With r²SCAN-D4//ωB97X-D3(BJ), we obtain for the product complex of the gas-phase protolysis Mo(CH2CHCH2)Cp(CO)2 + HI → Mo(CH2CHCH2)I(CO)2 + CpH (singlet) (remark: not checked against measurements) an enthalpy at 298 K relative to the separated reactants of 19.2 kJ/mol.
Calculations on IrH(PF3)2* → Ir(PF3)2* + H* on Al/Ir-terminated IrAl(110) with harmonic transition-state theory on rev-vdW-DF2 (remark: this method missed its lab check on barriers) yield a log10 of the forward rate constant in s⁻¹ (200 °C) of 12.6, a log10 of the forward rate constant in s⁻¹ (300 °C) of 12.7, a log10 of the forward rate constant in s⁻¹ (400 °C) of 12.7 and a log10 of the backward rate constant in s⁻¹ (300 °C, per site at unit coverages) of 9.3.
Calculations on AlHI2* → AlHI* + I* on Al/Rh-terminated RhAl(110) with RPBE//rev-vdW-DF2 yield an energy of the transition state relative to the gas-phase reactant of -1.73 eV.
With HSE06 ΔSCF on r²SCAN+rVV10 geometries, we obtain for a surface Al atom (bonded to 3 N, and to C of the adsorbate; 0.1 Å above the adsorbate-free surface's top heavy atom) beside intact adsorbed GaMe3 on clean AlN(10-10) (coverage 1.08 per nm²) (remark: its lab check passed, but had no case like this; partly dissociated, with a bond stretched by over 18%; at best metastable, as a reacted form is lower) a core-level Al 2p3/2 binding-energy shift (relative to the substrate's own line) of 0.05 eV.
Calculations on an O vacancy holding one H in amorphous In-Ga-Zn oxide (In:Ga:Zn = 2:1:3) (charge -1, with H bonded to In at 1.79 Å, Zn at 1.84 Å, and 2.52 Å from the nearest O) with DFT-r2SCAN (remark: a learned potential made the glass; this method's wavenumbers just missed their lab check) yield a highest harmonic wavenumber of H of 1635 cm-1 and a Bader charge of H of -0.45 e.
Calculations on the reaction AlH3(N(CH3)3)* → AlH3* + N(CH3)3* on Ir(111) precovered with 11.6 Al per nm² (1.03 nm² cell) with RPBE//rev-vdW-DF2 (remark: the barrier may be too high, as the path starts above the reactants' lowest state; the saddle has no imaginary mode on a rigid slab; the search may have missed a lower arrangement of the layer; the clean surface's value is doubtful) yield an energy of the transition state less that on the clean surface, both relative to the gas of 1.64 eV.
With DFT-r2SCAN, we obtain for an excess Li atom dissolved in porous OSG (SiCOH) at two methyl groups per three Si (charge +1, mean over cells) (remark: the glass is a bond-switching model) a Bader charge of Li (at the start of migration) of 0.92 e, a net spin moment (at the start of migration) of 0 μB, a distance from Li to its nearest atom (at the start of migration) of 1.95 Å and a strain energy of the glass (at the start of migration) of 0.66 eV.
With ωB97M(2) with measured sublimation enthalpies, we obtain for the reaction Co(iPr-amd)2(g) + 9 H2(g) → Co(s) + 4 HCN(g) + 12 CH4(g) (iPr-amd: N,N'-diisopropylacetamidinate) (remark: the same calculation in ωB97M-V missed its lab check) a reaction enthalpy at 298 K of -2.62 eV.